AlN, Vac_Al–C_N pair, net magnetization 0 μB (q = 0), 1 μB (q = -1), metastable geometry for q = 0 by DD-r2SCAN (remark: one charge is never the lowest (negative U); the same atoms are lower as another defect; a lower electronic state was found) → acceptor ionization energy (0/-1) 0.71 eV, (0/-1) acceptor level below the conduction band 5.94 eV
Ge, Vac_Ge–P_Ge pair, global-minimum configuration found for each charge state by r2SCAN (remark: the spin is unsure) → acceptor ionization energy (0/-1) 0.05 eV, d(ET − EV)/dp, 0/-1 level 0 meV/GPa, d[EC − ε(0/-1)]/dP 46 meV/GPa
quartz (SiO2) in P3221, F_i–C_Si pair, μ_tot(q = -2) = 1 μB, μ_tot(q = -3) = 0 μB by r2SCAN (remark: it has rearranged away from the named sites; the pair isn't bound at some charges; an unsure charge correction; this method missed its lab check) → (-2/-3) triple acceptor level above the valence band 6.15 eV, (-2/-3) triple acceptor level below the conduction band 0.45 eV
4H-SiC, Vac_Si–Al_Si pair, first defect on the hexagonal (h) and second on the cubic (k) Si site, net magnetic moment 2 μB when the charge is -1 and 3 μB when it is -2 by HISS (remark: the same atoms are lower as another defect; the spin is unsure; may be a broken-symmetry spin state; the pair isn't bound at some charges; this method missed its lab check) → (-1/-2) double acceptor level above the valence band 2.18 eV, (-1/-2) double acceptor level below the conduction band 1.50 eV